First-principles data

At the r²SCAN+rVV10 level, C18H26N4NiO4 in P-1 shows a mean Bader charge (N) of -1.30 e, a mean Bader charge (H) of 0.06 e, a mean Bader charge (Ni) of 1.26 e, a mean Bader charge (C) of 0.41 e and a mean Bader charge (O) of -1.25 e.
At the r²SCAN level, La6Zn5Si in Cmmm shows an elastic constant (C11) of 91.3 GPa, an elastic constant (C12) of 25.6 GPa, an elastic constant (C13) of 40.8 GPa, an elastic constant (C22) of 88.4 GPa, an elastic constant (C23) of 38.3 GPa and an elastic constant (C33) of 76.8 GPa.
According to r²SCAN, Li8CuN3 in C2/m has a hole mass (along b) of 1.3 m_e, a hole mass (at 16° from a) of 2.3 m_e and a hole mass (at 16° from the normal to the ab plane) of 3.3 m_e.
According to r²SCAN+rVV10, Br4 Cl3 Nb3 Te1 in P3m1 has an elastic constant (C11) of 92.3 GPa, an elastic constant (C12) of 25.2 GPa, an elastic constant (C13) of 3.2 GPa, an elastic constant (C33) of 26.2 GPa, an elastic constant (C44) of 4.7 GPa and an elastic constant (C14) of -0.1 GPa.
According to r²SCAN, Pt2 Sn1 Ti1 in Cmcm has an absorption of a small sphere in water (400 to 700 nm) of 11 μm²/μm³ and an absorption of a small sphere in water (700 to 1350 nm) of 4.2 μm²/μm³.
At the r²SCAN+U level, O7 P2 W1 in Pa-3 shows a largest spin moment within a sphere of 0.96 μB, a mean spin splitting in the top 1 eV of filled states of 0.003 eV, a mean spin splitting in the bottom 1 eV of empty states of 0.007 eV and a best other order less best altermagnet of -0.4 meV per magnetic atom.
At the r²SCAN level, Y3 Zr1 in P-6m2 shows a field gradient Vzz (Zr) of 9.85 ×10²¹ V/m², a field gradient's asymmetry (Zr) of 0.00, a quadrupole coupling size (Zr) of 41.9 MHz and a highest NQR line (Zr) of 12.6 MHz.
At the r²SCAN+rVV10 shifted to the HSE06 gap level, Cl1 I2 Ir1 in C2/m shows a refractive index at 589 nm (at 40° from c) of 2.46, a refractive index at 589 nm (along b) of 2.70 and a refractive index at 589 nm (at 22° from a) of 2.95.
According to r²SCAN, Hf5 Mg1 Zn6 in Immm has a states at the Fermi level per eV per atom of its element (Hf 5d) of 1.01 and a states at the Fermi level per eV per atom of its element (Zn 3d) of 0.015.
According to HSE06, Mn1 O9 P3 in Cc has a sizes of the largest moments within atomic spheres (Mn) of 3.35 μB.
According to r²SCAN, Ac1 Na2 O6 Pu1 in P21/c has a volume of 15 Å³/atom.
According to r²SCAN, N1 Ni1 Zr3 in Cmcm has a quadrupole coupling size (N) of 0.213 MHz and a highest NQR line (N) of 0.201 MHz.